Calculated properties

hybrid DFT (HSE06) run on Rb2SnTeO6 in No. 146 finished: calculated smallest direct gap = 4.365 eV
DD-RSH-CAM run on ordered Sc0.25In0.5Al0.25N in No. 65 finished: calculated smallest direct gap = 2.086 eV
HSE03 run on InAl2P3 in No. 156, at p = 2 GPa finished: calculated smallest direct gap = 2.701 eV
MS2 run on TlHfS2Cl in No. 11, uniaxial strain ε = +3% along [010] finished: calculated smallest direct gap = 1.624 eV